Within PBEsol, In-site B (BIn) in bixbyite In₂O₃ (#206) (C2-symmetric In site, charge +3, 1 unpaired electron, B relaxed off the site) is found to have a distance r(B–O) to the nearest O (counting atoms neighbouring B or its initial position) of 1.44 Å, a d(B–O) for the 2nd closest O neighboring B or its starting site of 1.49 Å, a d(B–O) for the 3rd closest O neighboring B or its starting site of 1.51 Å, a boron–oxygen separation for the 4th closest O in the combined coordination environment of B and its unrelaxed site of 1.58 Å, a boron–oxygen separation for the 5th closest O in the combined coordination environment of B and its unrelaxed site of 2.54 Å and a boron–oxygen separation for the 6th closest O in the combined coordination environment of B and its unrelaxed site of 3.04 Å.